Calculated properties

orthorhombic Bi2Zn2Ba [Pnma, No. 62] was studied in r2SCAN+rVV10, where its N(E_F) with SOC equals 0.05 per eV per atom.

Within r²SCAN, orthorhombic Co2TaY2 [Immm, No. 71] is found to have a N(E_F) with SOC of 0.76 per eV per atom and an atomisation energy per atom including spin-orbit effects of 5.02 eV/atom.

HfTiZn6 [P4/mmm] was studied in r²SCAN, where its N(E_F) with SOC equals 0.58 per eV per atom and its atomisation energy per atom including spin-orbit effects equals 2.65 eV/atom.

Within r²SCAN, monoclinic Pt6PdTa2 [C2/m, No. 12] is found to have a N(E_F) with SOC of 0.48 per eV per atom.

Within r²SCAN, hexagonal Ga2Pt3Ba [P6/mmm, No. 191] is found to have a N(E_F) with SOC of 0.28 per eV per atom.

orthorhombic SnCuCo2Ge [Pmma, No. 51] was studied in r²SCAN, where its N(E_F) with SOC equals 0.44 per eV per atom.

Within r2SCAN+rVV10, tetragonal Bi2PbTlCs [I-4m2, No. 119] is found to have a N(E_F) with SOC of 0.32 per eV per atom.

Within r²SCAN, orthorhombic Al3Pt5 [Pbam, No. 55] is found to have a N(E_F) with SOC of 0.30 per eV per atom and an atomisation energy per atom including spin-orbit effects of 5.49 eV/atom.

Within r²SCAN, orthorhombic SnCuY [Pnma, No. 62] is found to have a N(E_F) with SOC of 0.30 per eV per atom.

monoclinic IrRuNi2 [Cm, No. 8] was studied in r²SCAN, where its N(E_F) with SOC equals 0.96 per eV per atom and its atomisation energy per atom including spin-orbit effects equals 5.37 eV/atom.

Zr5NiSb3 [P63/mcm] was studied in r²SCAN, where its N(E_F) with SOC equals 0.68 per eV per atom.

Within r²SCAN, Sc2Au3Ga5 [Cmc21] is found to have a N(E_F) with SOC of 0.26 per eV per atom.

Within r²SCAN, orthorhombic InAu3Mg2Sr3 [Amm2, No. 38] is found to have a N(E_F) with SOC of 0.56 per eV per atom.

hexagonal Ta3AsTe3 [P63/m, No. 176] was studied in r²SCAN, where its N(E_F) with SOC equals 0.24 per eV per atom.

Within r2SCAN+rVV10, AcPuTe2 [R-3m] is found to have a N(E_F) with SOC of 0.89 per eV per atom.

Within r²SCAN, tetragonal AuAg4Ca5 [P4/mmm, No. 123] is found to have a N(E_F) with SOC of 0.75 per eV per atom.